MgO (magnesium oxide), H_i–H_i pair, charge +1, spin 1/2, about D2h symmetry, nucleus: Mg with 6 O at 2.06 to 2.14 Å and 1 H at 2.31 Å, 2.14 Å from the atom with the most spin, mean of 4 alike
functional: r2SCAN on HSE06 geometries
remark: this charge is never the stable one; the isotropic part lacks core polarization
isotropic ²⁵Mg hyperfine coupling a: 0.96 MHz
axial ²⁵Mg hyperfine coupling b (A∥ = a + 2b): -0.13 MHz